Compound & Space group & Case & Theory & Remark & Result \\
\hline
trigonal Pb3C2Ge & #156 & - & r2SCAN & - & density of states within about 0.4 eV of the Fermi energy 0.190 states/eV per atom \\
monoclinic Ti3TaO8 (titanium tantalum oxide) & #10 & fixed Ti3VO8 cell & r2SCAN & doubtful & density of states within about 0.4 eV of the Fermi energy 0.325 states/eV per atom; spin polarization near the Fermi level 41.39 % \\